Calculated properties

* Ca2Al3Sn (R-3m): r²SCAN total DOS at the Fermi energy calculated with SOC 0.39 per eV per atom
* tetragonal Pd3Zn2 (No. 123): r²SCAN mean net atomic charge of Pd from Bader analysis -0.33 e, mean net atomic charge of Zn from Bader analysis 0.49 e